DFT results

CrWO4 (Pc, monoclinic) by r2SCAN+U -> electron density of states mass 3.2 m_e, effective density of conduction states at 300 K 1.5e+20 per cm³, distance to the next conduction band of its spin 0.00 eV, distance to the conduction bottom of the other spin 0.71 eV, hole mass 2.1 m_e, hole density of states mass 1.4 m_e